1. Zn3Mg3Se2Te4 [Cm]: SevenNet-l3i5 (machine-learned potential) formation energy -0.74 eV per atom